DFT results

ordered Mg₀.₂₅Cd₀.₇₅Se (P-43m) by r2SCAN+rVV10 => energy of mixing from MgSe and CdSe in the F-43m structure 1.666 meV/atom